Sr₄LaSe₅ (I4/mmm) / r2SCAN+rVV10 / Sr 4d PDOS at EF (states/eV/Sr atom) 0.13 / La 5d PDOS at EF (states/eV/La atom) 0.94 / La 4f PDOS at EF (states/eV/La atom) 0.16 / Se 4p PDOS at EF (states/eV/Se atom) 0.024
Ti₃Pt₄ (R3̄) / DFT-r2SCAN / CIELAB lightness 77 / a* (CIELAB colour) 0.00 / CIE 1976 b* coordinate 1 / chroma C* 1
tetragonal La₂CoO₄ (I4/mmm) / r2SCAN+U / band-gap shift per unit pressure -39.4 meV/GPa / computed ∂Eg/∂(ln V) 6.08 eV / computed direct band gap deformation potential ∂Eg,dir/∂ln V 4.30 eV / volume scaling exponent of the magnetic moment 0.12 / bulk modulus −V(∂P/∂V) 154 GPa
TlBiMnBr₆ (P3̄1c) / r2SCAN+U+rVV10 / conduction-band effective mass parallel to the ab plane 0.97 m0 / electron mass parallel to the c-axis 1.2 m0
Sr₂Ni₃Si₂ (Pmma) / DFT-r2SCAN / elastic constant C11 95.7 GPa / elastic constant C12 59.6 GPa / elastic constant C13 64.3 GPa / elastic constant C22 165 GPa / elastic constant C23 38.3 GPa / elastic constant C33 110 GPa
Hf₄CO (P2₁/c) / DFT-r2SCAN / cell volume per atom 15.7 A^3/atom
Sr₂TiSnO₆ (Fm3̄m) / r2SCAN shifted to the HSE06 gap / E_onset (direct absorption, α = 10/μm) 5.34 eV / absorption coefficient at 589 nm from direct transitions 0.00 per μm / maximum theoretical PV efficiency for a 0.5-micrometer-thick absorber (direct absorption only) 0.0 %
EuAu₂Ge₂ (I4/mmm) / DFT-r2SCAN / resistivity–mean free path product along the worst axis 17.5 ×10⁻¹⁶ Ω m²
Li2YUF8 (I-4) / r2SCAN+U / number of electrons in occupied 4d states per Y atom 0.9 / band center ε_4d − E_VBM of occupied Y states -7.75 eV / number of electrons in occupied 6d states per U atom 0.9 / band center ε_6d − E_VBM of occupied U states -7.71 eV / number of electrons in occupied 5f states per U atom 3.2 / band center ε_5f − E_VBM of occupied U states -0.08 eV
NaGeS₂ (P2/m) / DFT-r2SCAN / EFG Vzz (Ge) -10.5 ×10²¹ V/m² / asymmetry parameter η of the Ge EFG tensor 0.44 / magnitude of CQ(Ge) 49.9 MHz / maximum germanium nuclear quadrupole resonance (NQR) frequency 8.18 MHz
RbHPo (Amm2) / r2SCAN+rVV10 / N(EF) with SOC 0.48 per eV per atom
Sr₄YbF₁₀ (I4/mmm) / DFT-r2SCAN / mean atoms-in-molecules (AIM) charge on Sr 1.72 e / mean atoms-in-molecules (AIM) charge on Yb 1.74 e / mean atoms-in-molecules (AIM) charge on F -0.86 e